{"compound": "C2H10Cl2N2Pt", "space_group": "P4/mnc", "method": "r²SCAN+rVV10 shifted to the HSE06 gap", "n∞": 1.84, "ε∞": 3.38, "refractive index at a wavelength of 589 nm": 1.89, "double refraction at long wavelengths": 0.041, "birefringence value (Δn) at λ = 589 nm": 0.068, "optical absorption edge at 1 μm⁻¹ (direct transitions only) [eV]": 4.06}
{"compound": "Cu2CdSnTe4", "space_group": "#121", "method": "r²SCAN+rVV10", "electron effective mass m* [m0]": 0.18}
{"compound": "Sn3Te2I2", "space_group": "#12", "method": "r²SCAN+rVV10", "distance to the convex hull [meV per atom]": 26, "cohesive energy [eV per atom]": 2.98, "mass density [g/cm^3]": 5.61, "formation energy per atom including spin-orbit coupling [eV per atom]": -0.344}
{"compound": "Mg2Ag3Al2", "space_group": "#12", "method": "r²SCAN", "nearest-neighbour Ag–Al distance [angstrom]": 2.72, "nearest-neighbour Mg–Ag distance [angstrom]": 2.83}
{"compound": "Sr2MgPt3Al4", "space_group": "#115", "method": "r²SCAN", "density of states at the Fermi level with spin-orbit coupling [per eV per atom]": 0.56}
{"compound": "Tl2Cr2TeSe6", "space_group": "C2/m", "method": "r²SCAN+rVV10", "distance to the convex hull [meV per atom]": 14, "cohesive energy [eV per atom]": 3.33, "mass density [g/cm^3]": 6.46, "formation energy per atom including spin-orbit coupling [eV per atom]": -0.496}
{"compound": "aluminum monosulfide", "space_group": "#12", "method": "r²SCAN+rVV10", "hole effective mass along a [m0]": 0.58, "mh* along b [m0]": 1.6}
{"compound": "ScZrSe", "space_group": "#63", "method": "r²SCAN", "elastic constant C44 [GPa]": 47.2, "elastic constant C55 [GPa]": 32.3, "elastic constant C66 [GPa]": 68.3}